DFT results

With r2SCAN+U, we obtain for monoclinic Ag1 Cr1 Cu1 Fe1 O4 [P2/c, No. 13] a theoretical minimum direct energy gap of 1.18 eV. With r2SCAN+U, we obtain for triclinic B2 Co1 Cu1 O5 [P-1, No. 2] a theoretical minimum direct energy gap of 1.40 eV.